First-principles data

| Crystal | System | Method | Remark | Result |
|---|---|---|---|---|
| near-interface C dangling bond (top-layer C_Si, three C–C back bonds) in model 4 of polar-face 4H-SiC/SiO₂ | 0.9 Å into the 4H-SiC from interface 1, the Si face, (0001), of 4H-SiC against SiO2, total charge 0, reaction: C• + H2S → C-SH + H | DFT (r2SCAN) | one path at one site in one model; the released atom ends up bonded, not free; not checked against measurements | activation energy of the forward reaction 1.03 eV; Ea,rev 2.30 eV; ΔE_rxn -1.27 eV |
| (001) silicon with a SiO₂ overlayer | Si dangling bond (backed by three Si, a model of the Pb1 centre) near the interface, 0.6 Å into the Si from interface 2, total charge 0, reaction: Si-H + H2O → Si-OH + H2 | DFT (r2SCAN) | one path at one site in one model; not checked against measurements | activation energy of the forward reaction 1.51 eV |